Formula & System & Theory & Remark & Result \\
\hline
excess helium atom in a-WSi$_2$ & averaged over structural models, ZPE neglected & DFT (r2SCAN) & not checked against measurements; a most stable site has a host atom moved to another place, and a lower one may have been missed; a learned potential made the glass & solution energy at the most stable site (per atom, from He gas) 1.19 eV \\
excess hydrogen atom in a-Ru$_{72}$B$_{28}$ & single cell, most stable site, neighbours Ru 1.88, 1.91, 1.91, 1.97, 2.29 Å, no ZPE & PBEsol on rescaled r2SCAN geometries & the same calculation in r2SCAN missed its lab check on diffusion barriers; a learned potential made the glass & solution energy at the most stable site (per atom, from H2 gas) -0.06 eV \\
excess carbon atom in a-Ru$_{72}$B$_{28}$ & averaged over structural models, ZPE neglected & RPBE on rescaled r2SCAN geometries & not checked against measurements; a site's energy may be too low, if the glass itself settled; a most stable site has a host atom moved to another place, and a lower one may have been missed; a learned potential made the glass & solution energy at the most stable site (per atom, from diamond) 0.28 eV \\
excess boron atom in a-Ti$_{37}$Al$_{27}$C$_{36}$ & in one cell, at the most stable site, with nearby atoms C 1.55, C 1.63, Ti 2.19, Al 2.32, Al 2.33, Ti 2.33, Ti 2.48 Å away, without zero-point energy & RPBE on rescaled r2SCAN geometries & not checked against measurements; a learned potential made the glass & solution energy at the most stable site (per atom, from α-rhombohedral B) -0.86 eV \\
excess argon atom in a-WSi$_2$ & in one cell, at the most stable site, with nearby atoms Si 2.71, Si 2.84, Si 2.91, Si 2.97, Si 3.05, Si 3.07, Si 3.14, Si 3.21, Si 3.21, Si 3.25, Si 3.31, W 3.38, W 3.44, W 3.45, W 3.49, W 3.60, W 3.70, W 3.94 Å away, without zero-point energy & PBEsol on rescaled r2SCAN geometries & not checked against measurements; a site's energy may be too low, if the glass itself settled; a most stable site has a host atom moved to another place, and a lower one may have been missed; a learned potential made the glass & solution energy at the most stable site (per atom, from Ar gas) 4.03 eV \\
excess fluorine atom in a-Hf$_{41}$Si$_{11}$N$_{48}$ & averaged over structural models, ZPE neglected & PBEsol on rescaled r2SCAN geometries & not checked against measurements; a most stable site has a host atom moved to another place, and a lower one may have been missed; a learned potential made the glass & solution energy at the most stable site (per atom, from F2 gas) -4.90 eV \\
an extra C atom in amorphous Ir45Ta55 & mean over cells, without zero-point energy & RPBE on rescaled r2SCAN geometries & not checked against measurements; a learned potential made the glass & solution energy at the most stable site (per atom, from diamond) -1.36 eV \\
an extra B atom in amorphous Ti42Si8N50 & in one cell, at the most stable site, with nearby atoms Si 1.91, Si 1.98, Ti 2.16, Ti 2.28, Ti 2.34, Ti 2.35 Å away, without zero-point energy & RPBE on rescaled r2SCAN geometries & not checked against measurements; a learned potential made the glass & solution energy at the most stable site (per atom, from α-rhombohedral B) -1.08 eV \\
excess carbon atom in a-MoN & averaged over structural models, ZPE neglected & DFT (r2SCAN) & not checked against measurements; a most stable site has a host atom moved to another place, and a lower one may have been missed; a learned potential made the glass & solution energy at the most stable site (per atom, from diamond) 0.14 eV \\
excess nitrogen atom in a-Ru$_{37}$Ta$_{37}$N$_{26}$ & in one cell, at the most stable site, with nearby atoms Ta 2.05, Ta 2.05, Ta 2.09, Ru 2.17 Å away, without zero-point energy & DFT (r2SCAN) & not checked against measurements; a learned potential made the glass & solution energy at the most stable site (per atom, from N2 gas) -1.32 eV \\